Computed values

With TASK on r2SCAN geometries, we obtain for Si (Fd-3m) with B on 0.781% of the Si sites (3.9×10²⁰ cm⁻³) (periodic array of neutral dopants, at the undoped r2SCAN lattice, no spin-orbit coupling) (remark: not checked against measurements) a Fermi level position below the valence band maximum of the undoped host at the same hole concentration with a jellium background of 0.187 eV.
With HSE06 on r2SCAN geometries, we obtain for F-43m GaAs containing 6.9×10²⁰ cm⁻³ of Mg_Ga defects (3.12% of Ga sites) (periodically repeated neutral dopants, lattice constants fixed at the undoped r2SCAN values, no SOC) (remark: not checked against measurements) an εv − εF of 0.220 eV and a height of the conduction-band minimum (CBM) above the Fermi energy of 1.519 eV.
With LAK on r2SCAN geometries, we obtain for c-Si (Fd-3m) containing 1.5×10²¹ Al atoms per cm³ on lattice sites (3.12 at.%) (periodically repeated neutral dopants, lattice constants fixed at the undoped r2SCAN values, no SOC) (remark: not checked against measurements) an εv − εF of 0.344 eV and a height of the conduction-band minimum (CBM) above the Fermi energy of 1.374 eV.
Calculations on F-43m InAs containing 6.6×10²⁰ cm⁻³ of Be_In defects (3.7% of In sites) (non-SOC calculation, ordered array of charge-neutral dopants, undoped r2SCAN+rVV10 cell parameters) with HSE06 on r2SCAN geometries (remark: not checked against measurements) yield a hole Fermi energy Ev − EF of the undoped host at equal hole density in the rigid-band approximation of 0.212 eV and a g(EF) of the undoped host in the rigid-band model at equal hole concentration of 4.8e+21 per eV per cm³.